[PBEsol] cluster of 2 Mo atoms on a 1L h-BN sheet, lowest form found, unreacted with the surface (remark: the same calculation in r2SCAN+rVV10 missed its lab check; a cluster changed between flat and heaped in this method; the flat form isn't level): energy per atom to break the cluster up completely into isolated adatoms on the surface = 2.33 eV, single-atom removal energy, referenced to an isolated adatom on the surface = 4.66 eV, ΔE per atom relative to bulk metal = 4.64 eV, mean adsorption energy per atom relative to free atoms (positive = exothermic) = 2.48 eV
[transition-state theory on rev-vdW-DF2//r2SCAN+rVV10] bare Si(100), with buckled dimers (p(2×2)), reaction SnCl4 → SnCl3* + Cl*, 1.18 nm² cell, gas at 10 Pa (remark: this method missed its lab check on sticking probabilities; a lower, reacted state exists; an upper limit; no saddle was found): common logarithm of the net per-site reaction rate in s⁻¹ at 150 °C, competition from other reactions ignored = 4.2, common logarithm of the net per-site reaction rate in s⁻¹ at 250 °C, competition from other reactions ignored = 4.2, common logarithm of the net per-site reaction rate in s⁻¹ at 350 °C, competition from other reactions ignored = 4.1, common logarithm of the net per-site reaction rate in s⁻¹ at 450 °C, competition from other reactions ignored = 4.1
[r2SCAN+rVV10 on rev-vdW-DF2 geometries] OH-terminated α-Al2O3(0001) with a bridging OH density of 15.3 nm⁻², ordered monolayer of the aminosilane C12H29NSi (O-H* + R-SiMe2(NMe2) → O-SiMe2R* + HNMe2, R = octyl) (remark: this kind of calculation missed its lab check): packing density with the lowest energy per molecule among 2.04, 2.56 and 3.41 = 2.56 molecules/nm²
[rev-vdW-DF2//r2SCAN+rVV10] initially bare diamond(100), with symmetric dimers (2×1), after adsorbing 23.7 O per nm², reaction H2O(g) → O(surface) + H2(g), 1.01 nm² cell (remark: r2SCAN+rVV10 missed its lab check on metals; a rebuilt layer, which a real surface needn't reach; r2SCAN+rVV10's magnetism here may be an artefact): average reaction energy from zero to this coverage = -0.06 eV
[r2SCAN] zinc-blende Si0.5Ge0.5 (space group F-43m, No. 216), Mn_Si center, an ordered alloy, net spin 4 μB at charge -1 and 5 μB at charge -2 (remark: such values missed their lab check): photoluminescence linewidth at 0 K for recombination of a valence-band hole with the defect in charge state -2 = 0.05 eV
[r2SCAN+rVV10] SiO2 (amorphous, low density), reaction Si-O + HF → Si-F + H-O of one molecule with one Si-O bond, at one 1.61 Å bond picked for a low transition state, with the attacked Si bonded to 4 O, and the leaving O to 2 Si at an angle of 125° to the bond (remark: the glass is a bond-switching model; the highest of 2 saddles): transition-state ΔZPE with respect to the free molecule and the bare glass = -0.01 eV
[r2SCAN ΔSCF on r2SCAN+rVV10 geometries] bare Cu(111), O atom (in O3Ru; bonded to Ru) of the adsorbed product of the step RuO4 → RuO3* + O*, coverage 1.14 per nm² (remark: its lab check passed, but had no case like this; the product may have lower forms): O 1s core-level binding energy relative to E_F (calibrated against one experimental peak) = 529.41 eV
[transition-state theory on optB88-vdW//r2SCAN+rVV10] amorphous Si3N4 with 4.3 NH2 and 4.3 NH per 100 Å² of surface, reaction [C6H4N3]* + Mo(CO)6 → [C6H4N3]Mo(CO)5* + CO at a full inhibitor layer of benzotriazole (bound by benzotriazole + NH2* → C6H4N3* + NH3; 3.4 per nm²), less one molecule per cell,, 1.16 nm² cell, gas at 10 Pa (remark: not checked against measurements; an unconfirmed saddle; its edge-sharing tetrahedra may be unusually reactive; one patch of a glass that a learned potential made; the separated products may be too high; the slab has a lower form; with estimated vibrations): common logarithm of the net per-site reaction rate in s⁻¹ at 150 °C, competition from other reactions ignored = -5.7, common logarithm of the net per-site reaction rate in s⁻¹ at 250 °C, competition from other reactions ignored = -4.6, common logarithm of the net per-site reaction rate in s⁻¹ at 350 °C, competition from other reactions ignored = -3.8